Calculated properties

crystal  symmetry  method  K0 [GPa]
NaRuH2Cl8  C2/m, no. 12  r²SCAN+rVV10  12
C6H6BrCdNO3  P-1, no. 2  r²SCAN+rVV10  18